DFT results

## Mo$_{2}$W$_{2}$Se$_{3}$Te$_{5}$ [Cm, monoclinic], at 2 GPa
evGW0@r2SCAN results
theoretical band gap: 1.1 eV

## AuAlB$_{4}$ [P6/mmm, hexagonal], on the lattice of MgAuB4
DFT-HSE06 results
theoretical band gap: 0.0 eV